{"compound": "wurtzite magnesium selenide", "system": "+2% equibiaxial strain in (0001), other strain components zero", "method": "DFT-LDA", "theoretical electronic band gap [eV]": 2.11, "experimental value": "unstrained MgSe (zinc blende, F-43m): band gap = 4.05 eV (300 K)"}
{"compound": "Sn₂NiCu₅", "space_group": "I4/mmm", "method": "HSE", "electronic density of states near the Fermi level (within about 0.4 eV) [states/eV per atom]": 0.265, "frequency of the highest optical mode at Γ in the computed cell [cm⁻¹]": 221.6}
{"compound": "ordered Sn₀.₁₂₅Ge₀.₈₇₅", "space_group": "I4̄2m", "method": "HSE", "volume per atom [Å³/atom]": 19.7}
{"compound": "BiInTe₂", "space_group": "C2/m", "method": "r²SCAN", "formation energy [eV/atom]": -0.25}